Calculated properties

Compound & System & Theory & Density of states within about 0.2 eV of the Fermi level [states/eV per atom] \\
\hline
Sc2NiAl4Si2 & (001) film, about 9 Å thick (on the ordered crystal's own axes), with Lu for the outermost Sc & DFT-r2SCAN & 0.541 \\